First-principles data

1. amorphous Si2N2O with 1.7 NH2, 3.4 OH and 3.4 NH per nm², etch step (*NH)2(*O)SiF + HF(g) → (*NH)(*O)SiF2 + *NH2 (HF breaking the Si-N back bond), at the Si that starts bonded to F at 1.59, O at 1.64, N at 1.69 and N at 1.71 Å, whose 1.71 Å bond breaks, 1.18 nm² cell: HSE06-D3(BJ)//r2SCAN+rVV10 (remark: one patch of a glass that a learned potential made; one site of one small amorphous model; the surface is metastable, as it has a lower form) theoretical gap of the thin slab with its surface states (before the step) 5.19 eV, highest occupied level of the slab (before the step, relative to vacuum) -6.20 eV, lowest unoccupied level of the slab (before the step, relative to vacuum) -1.01 eV, theoretical gap of the thin slab with its surface states (at the transition state) 5.26 eV
2. alpha-Al2O3 (R-3c), interstitial Ir atom, net magnetization 1 μB (q = +2), 0 μB (q = +1): HSE06 (remark: such energies were too low in their lab check) vertical emission energy if radiative (electron capture at charge +2) 1.64 eV, vertical photoionization energy (electron release from charge +1) 5.49 eV, vertical emission energy if radiative (hole capture at charge +1) 2.63 eV, vertical photoionization energy (hole release from charge +2) 6.48 eV
3. H-covered Si(100) at 10.2 H atoms/nm², starting from the clean p(2×2) buckled-dimer surface, removal of one surface atom as SiH4(g), surface area of 1.18 nm² per cell: HSE06//r2SCAN+rVV10 (remark: not checked against measurements; a rebuilt layer, which a real surface needn't reach; an upper bound) removal energy (at the easiest site found, with any ligands taken from the surface) 3.58 eV
4. amorphous In2O3, O atom (neighbours In at 2.08 Å (which has 5 O), In at 2.08 Å (5 O), In at 2.30 Å (6 O)), defect-free, quenched sample 3, 1 eV broadening, energy scale calibrated to ZnO's measured peak: r2SCAN with a full core hole (remark: such values missed their lab check; a learned potential made the glass) onset of the O K-edge absorption (where the cross-section reaches 0.25 Mb) 530.60 eV, centroid of the O K-edge absorption (over 528 to 548 eV) 538.14 eV, peak energy of the O K-edge absorption (1st of 3 peaks) 532.7 eV, peak energy of the O K-edge absorption (2nd of 3 peaks) 535.0 eV, peak energy of the O K-edge absorption (3rd of 3 peaks) 537.2 eV
5. dissociation of adsorbed Ta(CH3)2(NH)Cl2 to adsorbed Ta(CH3)(NH)Cl2 and CH3 on N-terminated ε-TaN(10-11): rev-vdW-DF2 (remark: a reactant or product has no intact minimum) Ta-C distance in the transition state (breaking bond) 2.76 Å, magnitude of the transition state's imaginary frequency (rigid slab) 498 cm-1, net Bader charge on the adsorbate in the transition state -1.09 e
6. gas-phase dissociative ionization e⁻ + InMe(OiPr) → In(OiPr) + CH3⁺ + 2 e⁻: r2SCAN-D4//ωB97X-D3(BJ) (remark: not checked against measurements) thermochemical threshold energy at 0 K 10.80 eV
7. SiO2(101) (α-cristobalite, single SiOH: 4.9 nm⁻²), Zr atom (in C7H13N2Zr; bonded to 2 N and 5 C, and to O of the surface) of the adsorbed product of the step O-Zr(C5H5)(NMe2)2* + NH3 → O-Zr(C5H5)(NH2)(NMe2)* + HNMe2 (earlier: ZrCp(NMe2)3 binds at O-H and loses NMe2 as HNMe2), 0.61 nm⁻² coverage: r2SCAN ΔSCF on r2SCAN+rVV10 geometries (remark: not checked against measurements; the product may have lower forms; less sure for a transition metal in a compound) core-level Zr 3d5/2 binding-energy shift (relative to Zr bonded to 3 N and 5 C in gaseous ZrCp(NMe2)3) 1.05 eV, initial-state part of the Zr 3d5/2 shift (relative to Zr bonded to 3 N and 5 C in gaseous ZrCp(NMe2)3) 1.34 eV, final-state (screening) part of the Zr 3d5/2 shift (relative to Zr bonded to 3 N and 5 C in gaseous ZrCp(NMe2)3) -0.29 eV
8. orthorhombic NiPdTe (Pnma), relaxed using the r2SCAN functional, b the shortest axis and a the longest: r2SCAN ballistic conductance per area (across the (001) plane) 0.416 ×10¹⁵ S/m², ballistic conductance per area (across the (100) plane) 0.393 ×10¹⁵ S/m², ballistic conductance per area (across the (010) plane) 0.570 ×10¹⁵ S/m², ballistic conductance per area (across the (110) plane) 0.530 ×10¹⁵ S/m², ballistic conductance per area (across the (101) plane) 0.404 ×10¹⁵ S/m², ballistic conductance per area (across the (011) plane) 0.521 ×10¹⁵ S/m²
9. amorphous In-Ga-Zn-O (In:Ga:Zn = 2:1:1), H atom (of a hydroxyl; nearest O at 0.967 and 2.44 Å; its O has Zn at 2.01 Å (which has 4 O), In at 2.22 Å (6 O), In at 2.37 Å (7 O)) at interstitial H (charge +1; as a hydroxyl; nearest metals Zn at 2.3 Å, In at 2.6 Å, In at 2.7 Å, In at 2.9 Å and In at 2.9 Å): HSE06 on r2SCAN geometries (remark: such values missed their lab check, which had only other elements; a learned potential made the glass) quadrupole coupling C_Q of ²H 0.301 MHz, field-gradient asymmetry η 0.03
10. amorphous In-Ga-Zn-O (In:Ga:Zn = 2:3:1), Ga atom (neighbours O at 1.87, 1.88, 1.96 and 2.12 Å; nearest metal Ga at 2.86 Å; 1.92 Å from the defect) with the most spin in its sphere at an O vacancy (charge +1; the missing O was bonded to 1 In and 2 Ga; nearest metals Ga at 1.9 Å, In at 2.6 Å, Ga at 2.8 Å, In at 3.2 Å and Ga at 3.5 Å): HSE06 on r2SCAN geometries (remark: a learned potential made the glass; it may ionize in a larger cell; this form is never the stable one in HSE06) net s spin on the atom (in its PAW sphere) 0.104 electrons, net p spin on the atom (in its PAW sphere) 0.074 electrons, net d spin on the atom (in its PAW sphere) 0.005 electrons
11. low-density amorphous structure of InGaZnO4 at 5.53 grams per cubic centimetre, H atom (neighbours Zn at 1.63 Å (which has 3 O), Zn at 1.74 Å (3 O), In at 2.30 Å (4 O); nearest O at 2.49 and 2.76 Å) at interstitial H (charge -1; as H on metal; nearest metals Zn at 1.6 Å, Zn at 1.7 Å, In at 2.3 Å, Ga at 3.3 Å and Zn at 3.5 Å): HSE06 on r2SCAN geometries (remark: such values missed their lab check, which had only other elements; a learned potential made the glass; usually not the lowest form at this charge) quadrupole coupling C_Q of ²H 0.072 MHz, field-gradient asymmetry η 0.46
12. a-ZrO2/a-SiO2 interface with a nearby oxygen vacancy, 2.7 Å into the amorphous ZrO2 from interface 1, total charge +1, reaction: H in the O vacancy → the vacancy + H on a nearby anion: r2SCAN + transition-state theory with a kT/h prefactor (remark: one path at one site in one model; not checked against measurements) log10 of the zero-point-corrected forward rate per second (at 125 °C) -23.4, log10 of the zero-point-corrected forward rate per second (at 400 °C) -8.4
13. pristine Ru(0001), reaction SiMe2(C2H4CF3)(NMe2) → C7H15F3NSi* + H* (by C-H scission; SiMe2(C2H4CF3)(NMe2) = (dimethylamino)dimethyl(3,3,3-trifluoropropyl)silane), 1.01 nm² periodic slab, gas held at 10 Pa: transition-state theory on r2SCAN+rVV10 (remark: this method missed its lab check on sticking probabilities; crowded by its periodic images) Arrhenius activation energy of the reaction from the adsorbed state (250 °C) 0.19 eV, log10 of the prefactor of the reaction from the adsorbed state in s⁻¹ (250 °C) 12.3, log10 of the rate constant of the reaction from the adsorbed state in s⁻¹ (250 °C) 10.5, log10 of the reverse rate constant in s⁻¹ (250 °C) 2.6, log10 of the reaction probability per collision (250 °C) 0.0
14. SiHCl3(ads) → SiCl3(ads) + H(ads) on MoSi2(112) (tetragonal, Si termination, F precoverage 16.9 nm⁻²), in-plane cell area 1.24 nm²: harmonic transition-state theory on optB88-vdW//rev-vdW-DF2 (remark: the same calculation in rev-vdW-DF2 missed its lab check on clean surfaces' barriers; the surface itself rearranges; the layer rearranges into a higher form than its reference, and a lower one may exist; may include a further rebuilding of the surface; further bonds break past the saddle) log10 of the forward rate constant in s⁻¹ (200 °C) -23.1, log10 of the forward rate constant in s⁻¹ (300 °C) -16.9, log10 of the forward rate constant in s⁻¹ (400 °C) -12.6, log10 of the backward rate constant in s⁻¹ (300 °C, per site at unit coverages) -5.7, log10 of the reaction probability per collision from the gas (300 °C, if the layer doesn't block it) -28.6
15. ring-opening step cyclo[CCCHCHCH]* → CHCHCCCH* on Co/Si-terminated CoSi(100): rev-vdW-DF2 (remark: not checked against measurements) reaction energy (each species adsorbed separately) 0.08 eV
16. isolated neutral Be–Pt atom pair, lowest electronic state found, unrestricted calculation: scalar-relativistic r2SCAN expectation value of S² (0.45 Å apart) 0.00, expectation value of S² (0.5 Å apart) 0.00, expectation value of S² (0.6 Å apart) 0.00, expectation value of S² (0.7 Å apart) 0.00, expectation value of S² (0.8 Å apart) 0.00, expectation value of S² (0.9 Å apart) 0.00
17. beta-Ga2O3 (C2/m), C on O's site next to a vacancy of O, charge +1, spin 1/2, on the O site with 3 Ga at a mean 1.91 Å and the O site with 4 Ga at a mean 2.01 Å, about Cs symmetry, nucleus: O with 4 Ga at 1.87 to 2.18 Å, 2.83 Å from the atom with the most spin, mean of 2 alike: PBEsol on HSE06 geometries (remark: this charge is never the stable one; the sign means little, as η is near 1) quadrupole coupling eQVzz/h of ¹⁷O 2.89 MHz
18. gas-phase ligand exchange Hf(N(CH3)2)4 + BH3 → HfH(N(CH3)2)3 + BH2N(CH3)2: ωB97M-V//ωB97X-D3(BJ) (remark: not checked against measurements) reaction enthalpy at 298 K -75.9 kJ/mol, Gibbs energy of reaction at 100 °C and 1 bar -78.1 kJ/mol, Gibbs energy of reaction at 200 °C and 1 bar -79.9 kJ/mol, Gibbs energy of reaction at 300 °C and 1 bar -81.9 kJ/mol, Gibbs energy of reaction at 400 °C and 1 bar -84.0 kJ/mol
19. *CH2CH → *CH2C + *H over Mo(110): optB88-vdW//rev-vdW-DF2 (remark: the same calculation in rev-vdW-DF2 missed its lab check) activation barrier from the adsorbed reactant 0.69 eV
20. non-crystalline Hf2Si2O5N2, reaction Si-O + HF → Si-F + H-O of one molecule with one Si-O bond, at one 1.59 Å bond picked as typical, with the attacked Si bonded to 2 O and 2 N, and the leaving O to 1 Si and 1 Hf at an angle of 171° to the bond: r2SCAN on r2SCAN+rVV10 geometries (remark: barely checked against measurements; a learned potential made the glass; other bonds change too; probably about 0.2 eV too low, to judge by coupled cluster on molecules; the search is unsure in glasses with a metal; the attacked bond doesn't fully break) transition-state energy (relative to the free gas and the empty glass) 0.73 eV
21. interstitial H near the interface of amorphous SiO2 on amorphous InGaZnO4 (model 2), on the a-SiO2 side, 0.9 Å from interface 2, bonds: 1 O at charge +1, 1 Zn at charge -1: r2SCAN (remark: one site in one model; shallow levels aren't counted; its depth differs with its charge) stable charge across the gap of amorphous InGaZnO4 1 e
22. dissociative ionization of gaseous WFCl5 into WCl5 + F⁺ + 2 e⁻ by electron impact: r2SCAN-D4//ωB97X-D3(BJ) (remark: not checked against measurements) thermochemical threshold energy at 0 K 21.67 eV
23. the aqueous cleavage of the Si-O bond of Si(OH)2F-OSiH3 (a cluster model of SiO2) by NH3, 3 further explicit waters, etchant at 1 mol/L, associative path: PBE0-D3(BJ)/SMD//B3LYP-D4 (remark: this method missed its lab check; the change with temperature is unreliable) log10 of the Eyring rate per bond in s⁻¹ (80 °C, 1 mol/L of etchant) -2.8
24. SiHI2 adsorbed on Si-terminated CoSi2(111) precovered with 6.3 I per nm², 1.12 nm² cell: RPBE//rev-vdW-DF2 (remark: the same calculation in rev-vdW-DF2 missed its lab check on clean surfaces) formation energy (against HI(g), SiH4(g) and H2(g)) -0.08 eV
25. gas-phase reaction BHF2 → BF2 + H: a collision-limit estimate on ωB97M-V//PBE0-D3(BJ) with Lindemann falloff (remark: not checked against measurements) log10 of an upper bound on the rate constant in s⁻¹ (300 °C, in 100 Pa of N2) -29.3
26. a free-standing (110) film of 8 cation layers cut from polar orthorhombic (Pca21) HfO2, polar axis c, at -3% biaxial strain, bare: HSE06 on r2SCAN+rVV10 geometries (remark: this method missed its lab check; it may have no barrier to the lower form; only metastable; the k-mesh can miss a band edge) ionisation energy (from the bulk band edge, mean of both faces) 6.92 eV
27. the reaction Al(N(CH3)2)I2* → Al(N(CH3)2)I* + I* on Al/Sc-terminated Al3Sc(111): rev-vdW-DF2 Al-I distance in the transition state (breaking bond) 3.47 Å, magnitude of the transition state's imaginary frequency (rigid slab) 31 cm-1, net Bader charge on the adsorbate in the transition state -1.06 e, zero-point correction to the forward barrier -0.01 eV
28. calcium- and zirconium-codoped wurtzite AlN, with 16.7% and 16.7% of cation sites occupied, respectively, relaxed lattice parameters and positions (zero stress), one Al32Ca8Zr8N48 SQS, no configurational averaging: r2SCAN+rVV10 (remark: the same calculation in HSE06 missed its lab check) theoretical band gap (counting any defect levels) 1.91 eV
29. isolated neutral H–K atom pair, lowest state found, a positive value means K is the positive end of the dipole: scalar-relativistic r2SCAN dipole moment (0.25 Å apart) -0.38 D, dipole moment (0.3 Å apart) 2.26 D, dipole moment (0.35 Å apart) 2.74 D, dipole moment (0.4 Å apart) 2.95 D, dipole moment (0.45 Å apart) 3.00 D, dipole moment (0.5 Å apart) 2.93 D
30. hexagonal wurtzite AlN with a cation-site Mg fraction of 4.17% and an anion-site O fraction of 4.17%, σ = 0, Al46Mg2N46O2 SQS (one configuration), homogeneous P reversal, wurtzite → h-BN-like → inverted wurtzite: LDA (remark: not checked against measurements) switching barrier 169.8 meV per formula unit, energy of the reversed state relative to the start, with the dopants left in place -0.1 meV per formula unit
31. reaction of adsorbed acac with adsorbed O to give adsorbed CH3C(O)CC(CH3)O and OH on Ir(111), acac: acetylacetonate: harmonic transition-state theory on RPBE//rev-vdW-DF2 log10 of the forward rate constant in s⁻¹ (200 °C, per site at unit coverages) 7.7, log10 of the forward rate constant in s⁻¹ (300 °C, per site at unit coverages) 8.8, log10 of the forward rate constant in s⁻¹ (400 °C, per site at unit coverages) 9.5, log10 of the backward rate constant in s⁻¹ (300 °C, per site at unit coverages) 5.6
32. blue gold (AuIn2): r2SCAN + Boltzmann transport (remark: this method missed its lab check) phonon-limited resistivity at 295 K 7.71 μΩ cm, phonon-limited resistivity at 373 K 9.79 μΩ cm, phonon-limited resistivity at 673 K 17.7 μΩ cm